DFT results

r²SCAN+rVV10 gives Ba5Zr4O13 in the Ruddlesden-Popper structure (stress-free, space group Ccce, the ideal Ruddlesden-Popper cell's axes a ≤ b) (remark: this method missed its lab check; its symmetry isn't settled) a soft phonon frequency for polarization along a of 110 cm-1, a wavenumber of the soft transverse optical phonon polarised along b of 110 cm-1, a soft-mode frequency (E ∥ c) of 127 cm-1, a soft-mode fraction of the ionic dielectric constant along a of 0.28, a b-axis soft-mode contribution normalized to the b-axis ionic dielectric constant of 0.28 and a c-axis soft-mode contribution normalized to the c-axis ionic dielectric constant of 0.39.